| Crystal | Symmetry | Case | Functional | Remark | Stretching force constant between Ba and Si (the 4 nearest Si) [eV/Å²] |
|---|---|---|---|---|---|
| 4H-SiC | P63mc | Ba on C's site, 4H polytype, hexagonal (h) C site, charge +2, 2 unpaired electrons | DFT (PBEsol) | from a small supercell, whose images affect the defect strongly; sensitive to a small gap between the defect's levels | 7.3 |